DFT results

Nb2Co2GaBi (I-42d) | HSE06+SOC | intrinsic Saa(600 K) -18 uV/K | intrinsic Saa(900 K) -215 uV/K | Seebeck tensor component Scc at 600 K without doping -308 uV/K | Seebeck tensor component Scc at 900 K without doping -287 uV/K
Fe3Ba4O10 (Cmce) | DFT-HSE06 | calculated bandgap energy 1.00 eV
AlGaZnTeSe3 (P1) | r2SCAN+rVV10 | Zn rms displacement from equilibrium along a, ⟨u_a²⟩^(1/2), at 298 K 0.115 Å | r.m.s. amplitude of vibration of zinc parallel to the b axis at 298 K 0.114 Å | rms vibrational amplitude of zinc in the c direction at 298 K 0.115 Å | Ga rms displacement from equilibrium along a, ⟨u_a²⟩^(1/2), at 298 K 0.109 Å | r.m.s. amplitude of vibration of gallium parallel to the b axis at 298 K 0.110 Å | rms vibrational amplitude of gallium in the c direction at 298 K 0.099 Å
UAuCsS3 (Cmcm) | r2SCAN+rVV10 | magnitude of e²qQ/h at the Au site 237 MHz | highest zero-field quadrupole resonance frequency of the Au nuclei 119 MHz
Pb2BO3Br (P321), at 300 K | DFT-r2SCAN | phonon frequency at which cumulative κ_lat reaches 90% of the total 182 cm⁻¹
Ir2NiMo (I4/mmm) | DFT-r2SCAN | principal EFG component Vzz at the Ir site 3.76 ×10²¹ V/m² | EFG asymmetry parameter η at the Ir site 0.00 | magnitude of e²qQ/h at the Ir site 74.3 MHz | highest zero-field quadrupole resonance frequency of the Ir nuclei 37.1 MHz
PtZnSr3O6 (R-3c), Co_Zn center, in the growth that favours it most | r2SCAN with HSE06 band edges | defect formation energy ΔHD,q (q = 0, EF = EV) 0.32 eV
V4Bi6CaO20 (P-1), v_V center, site 2i at 0.06 0.27 0.76 | r2SCAN with HSE06 band edges | charge-state transition level (3+/2+) referenced to the VBM 0.54 eV
lead sulfide (Pnma) | HSE06+SOC | intrinsic S at T = 600 K (DOS scattering model) -208 uV/K
ZrN on AlGaAs2(001) | r2SCAN with HSE06 band edges (remark: this method failed a lab check: a barrier's change between two contacts on one III–V crystal; this method failed a lab check: a barrier's change between two nitrides or other such compounds on Si or Ge) | Schottky barrier height for holes 0.61 eV
3R beta-copper(I) thiocyanate | DFT-r2SCAN | polaron effective mass m*p (electron) 2.1 m0 | hole effective mass including the polaron correction 1.0 m0
SrIrPdGe2 (I-4m2) | DFT-r2SCAN | magnitude of e²qQ/h at the Ir site 208 MHz | highest zero-field quadrupole resonance frequency of the Ir nuclei 104 MHz
tetragonal strontium bismuth tantalate, holes | HSE06+SOC | (PF/τ)_max (300 K) 19 ×10¹⁰ W/(m K² s) | (PF/τ)_max (600 K) 30 ×10¹⁰ W/(m K² s) | (PF/τ)_max (900 K) 38 ×10¹⁰ W/(m K² s)
CaAg6F12 (P-1) | DFT-r2SCAN | principal EFG component Vzz at the Ca site 2.01 ×10²¹ V/m² | EFG asymmetry parameter η at the Ca site 0.11 | magnitude of e²qQ/h at the Ca site 1.99 MHz | highest zero-field quadrupole resonance frequency of the Ca nuclei 0.425 MHz
ReLa7Cl12 (R-3) | r2SCAN+rVV10 | conduction-band effective mass 2.10 m0
Co4LaB (P6/mmm) | DFT-r2SCAN | Fermi-level DOS projected onto La 5d orbitals (per eV per La atom) 0.31 | Fermi-level DOS projected onto La 4f orbitals (per eV per La atom) 0.060 | Fermi-level DOS projected onto Co 3d orbitals (per eV per Co atom) 0.63 | Fermi-level DOS projected onto B 2p orbitals (per eV per B atom) 0.19
LiZn(CO3)(OH) (Pmn2_1), at 300 K | DFT-r2SCAN | phonon frequency at which cumulative κ_lat reaches 50% of the total 66 cm⁻¹ | phonon frequency at which cumulative κ_lat reaches 90% of the total 162 cm⁻¹
LaRuPtGe2 (P4/nmm) | DFT-r2SCAN | principal EFG component Vzz at the La site -0.55 ×10²¹ V/m² | magnitude of e²qQ/h at the La site 2.71 MHz | highest zero-field quadrupole resonance frequency of the La nuclei 0.582 MHz
IrPrP (I4_1md), 193Ir Mössbauer parameters | DFT-r2SCAN | Mössbauer quadrupole splitting of iridium 6.06 mm/s | principal EFG component Vzz at the Ir site 39.1 ×10²¹ V/m² | EFG asymmetry parameter η at the Ir site 0.17
Mg2Sc2C (R-3m) | DFT-r2SCAN | shortest Sc–C distance 2.27 Å | Mg–Mg nearest-neighbor distance 3.23 Å
barium magnesium carbonate (R-3), V_Ba center | DFT-HSE06 (remark: further charges may be stable) | acceptor ionization energy (0/-) 0.49 eV | charge-state transition level (0/-) under the CBM 5.76 eV
SnBa2S3F2 (Pnma) | DFT-r2SCAN | polaron effective mass m*p (electron) 1.9 m0
Sn2Co21B6 (Fm-3m), neutral V_Sn center, Sn-rich | DFT-r2SCAN (remark: ends as Co on Sn's site, 4.5 Å from a vacancy of Co) | E_form 0.99 eV
P2/c InNbO4(010) on Pnma BaI2(101) | r2SCAN+rVV10 with HSE06 band edges (remark: this method missed its lab check) | VBO (InNbO4 relative to BaI2) -1.81 eV | CBO (InNbO4 relative to BaI2) -0.88 eV